Crystal; Symmetry; Case; Method; Result
TiIrNi2Si4; Pm; on the lattice of TiIrPd2Si4; DFT-PBEsol; mean density of states in a window of roughly ±0.2 eV centred on EF 0.349 states/eV per atom
YHfC₄; Pmmm, No. 47; -1% (001) biaxial strain; DFT-PBEsol; "mean density of states in a window of roughly ±0.2 eV centred on EF 0.209 states/eV per atom; strain-induced change in total energy 4.216 meV/atom; avg. in-plane stress (+ = tension) -6.656 GPa"
InS; P6₃/mmc, No. 194; relaxed from the NiAs structure type; LDA (VWN); "mean density of states in a window of roughly ±0.2 eV centred on EF 0.336 states/eV per atom; mean Fermi speed 7.318 10⁵ m/s"
KTaS₃; Pm3̄m, No. 221; -; DFT-PBE; mean density of states in a window of roughly ±0.2 eV centred on EF 0.344 states/eV per atom